Calculated properties

Within PBE, the (100) surface of AuPS4 [I-4] (9.8 Å film) is found to have an electron affinity of 5.23 eV.
Within r2SCAN, a sheet of WSeTe [P63mc] (3 layers) (remark: doubtful) is found to have an electron affinity of 5.25 eV.
Experiment gives TiO2 (rutile, P42/mnm) an electron affinity of 4 eV. The (100) surface of rutile TiO2 [P42/mnm] (11.6 Å film) was studied in LDA, where its electron affinity equals 5.96 eV.
Within MS2, a slab model of the (100) surface of ZrO<sub>2</sub> (~8 Å thick, outermost O replaced by Se) is found to have an electron affinity of 4.56 eV.
Within PBE, the (100) surface of tetragonal TiBrCl [P4/nmm] (9.2-Å-thick slab) is found to have an electron affinity of 3.36 eV.
Within LDA, a sheet of PbSnO2 [P4mm] (3 layers) (remark: doubtful) is found to have an electron affinity of 5.54 eV.
The (100) surface of tetragonal LaOCl (10.2-Å-thick slab) was studied in PBE, where its electron affinity equals 1.19 eV.
The (010) surface of monoclinic In<sub>2</sub>GaAlN<sub>4</sub> [Cm] (6.7-Å-thick slab) was studied in PBE, where its electron affinity equals 4.45 eV.
The (010) surface of beta-TaNO [P21/c] (5.1 Å film) was studied in HSE06@PBE, where its electron affinity equals 2.32 eV.
A freestanding sheet of monoclinic MoPtS<sub>3</sub>Se [Pm] (1L) was studied in optB88-vdW (remark: doubtful), where its electron affinity equals 5.54 eV.
The (010) surface of monoclinic Na<sub>2</sub>CdSnSe<sub>4</sub> [C2/m] (4.0-Å-thick slab) was studied in revPBE, where its electron affinity equals 3.37 eV.
Within LDA, a freestanding sheet of rhombohedral In<sub>2</sub>SeS [R3m] (4-layer slab) (remark: doubtful) is found to have an electron affinity of 5.00 eV.
Measurements on AlSb (zincblende, F-43m) find an electron affinity of 3.65 eV. Within PBEsol, the (10-10) surface of wurtzite AlSb [P6<sub>3</sub>mc] (7.5-Å-thick slab) is found to have an electron affinity of 3.91 eV.
The (010) surface of monoclinic Ga<sub>4</sub>PAs<sub>3</sub> [Cm] (4.0-Å-thick slab) was studied in PBEsol, where its electron affinity equals 3.71 eV.
Within SCAN, a (111) film of Li2Te (about 11 Å thick, with Na for the outermost Li) is found to have an electron affinity of 0.84 eV.
The (11-20) surface of trigonal Cd<sub>2</sub>SeTe [P3m1] (8.9-Å-thick slab) was studied in r2SCAN, where its electron affinity equals 3.86 eV.
Within PBE+D3(BJ), a freestanding sheet of monoclinic Bi<sub>3</sub>SbTe<sub>6</sub> [Cm] (1L) is found to have an electron affinity of 4.26 eV.
Within WC, a slab model of the (010) surface of YScInN<sub>3</sub> (roughly 7 angstroms thick, using the ordered phase's crystallographic axes, outermost yttrium atoms replaced by gallium) is found to have an electron affinity of 4.27 eV.
Within PBEsol, the (311) surface of Si (9.8 Å thick hydrogen-passivated film) is found to have an electron affinity of 3.77 eV.
A freestanding sheet of monoclinic Ge<sub>2</sub>SeTe [P2<sub>1</sub>/m] (2-layer slab) was studied in HSE06@PBE, where its electron affinity equals 3.66 eV.
The (11-20) surface of Al2PSb [R3m] (4.1 Å film) was studied in LDA, where its electron affinity equals 3.86 eV.
Within PBE, the (11-20) surface of rhombohedral ScZnInO<sub>4</sub> [R3m] (5.2-Å-thick slab) is found to have an electron affinity of 3.77 eV.
Within PBE, the (010) surface of SnGeTe2 [Cm] (4.3 Å film) is found to have an electron affinity of 3.95 eV.
The (010) surface of Al2Ga2P2AsSb [Cm] (6.0 Å film) was studied in PBEsol, where its electron affinity equals 5.07 eV.
The (100) surface of tetragonal In<sub>2</sub>GaSb<sub>3</sub> [I-4m2] (9.0-Å-thick slab) was studied in LDA, where its electron affinity equals 4.08 eV.
Within HSE06@PBE, the (100) surface of rutile GeO2 [P42/mnm] (8.9 Å film) is found to have an electron affinity of 5.87 eV.
Within PBEsol, the (11-20) surface of rhombohedral Zn<sub>5</sub>S<sub>3</sub>Se<sub>2</sub> [R3m] (7.7-Å-thick slab) is found to have an electron affinity of 3.62 eV.
The (110) surface of Cd3SeS2 [Cmc21] (12.6 Å film) was studied in PBEsol, where its electron affinity equals 4.45 eV.
Within HSE06, substitutional Te on the Cl site (Te<sub>Cl</sub>) in a sheet of PbCl<sub>2</sub> (with 4.17% tellurium) (remark: doubtful) is found to have an electron affinity of 6.23 eV.
Within rev-vdW-DF2, a freestanding sheet of monoclinic Bi<sub>2</sub>SbGaTe<sub>6</sub> [Cm] (1L) (remark: doubtful) is found to have an electron affinity of 5.00 eV.
The (010) surface of orthorhombic HfZrO<sub>4</sub> [Pmmn] (3.6-Å-thick slab) was studied in HSE06@PBE, where its electron affinity equals 1.87 eV.
Within revTPSS, the (10-11) surface of Li2SnN2 [P-3m1] (10.1 Å film) is found to have an electron affinity of 2.56 eV.